Computed values

vacancy-ordered double perovskite rubidium hexabromostannate [Fm$\bar{3}$m], biaxial ε$_∥$ = -1.5%, (110) plane
functional: r²SCAN
ΔE vs. the undeformed cell: 1.482 meV atom⁻¹
average of the two in-plane principal stresses (tension taken as positive): -0.429 GPa

SrLa$_2$HfO$_6$ [P2$_1$/c], +2.4% shear, axes [001] and [010]
functional: MACE-MPA-0 (machine-learned potential)
ΔE vs. the undeformed cell: 1.361 meV atom⁻¹
shear component of the stress tensor: 1.169 GPa